First-principles data

At the PBEsol ΔSCF on r²SCAN+rVV10 geometries level, a surface Cu atom (bonded to 9 Cu, and to N of the adsorbate; 0.3 Å above the adsorbate-free surface's top heavy atom; one of 3 alike) beside intact adsorbed Mo(NtBu)2(NMe2)2 on adsorbate-free Cu (111) facet (surface coverage 0.67 nm⁻²) (remark: its lab check passed, but had no case like this) shows a core-level Cu 2p3/2 binding energy (from the Fermi level, calibrated to one measured line) of 932.69 eV and a core-level Cu 2p3/2 binding-energy shift (relative to the substrate's own line) of -0.12 eV.